Calculated properties

Calculations on Ca2CoCu2O5 [Cmmm, #65] with r2SCAN meta-GGA (remark: doubtful: the cell and its end members may not have kept one structure) yield a Ca2Cu3O5–Ca2Co3O5 mixing energy (Cmmm endmembers as reference) of -3.510 meV atom⁻¹.